Q: What does r²SCAN give for substitutional Se on the P site at the P-core 90° Shockley partial in InP (indium monophosphide) (No. 216) (Burgers vector 1/6⟨112⟩, line along ⟨110⟩, glide plane (111), core structure: glide set, with the double-period reconstruction, one defect per 16.7 Å of line) (remark: not checked against measurements; includes the potential of a charged line, which depends on the cell)?
A: The +1/-1 charge-state transition energy at the dislocation core, referenced to the bulk valence band edge is 0.56 eV.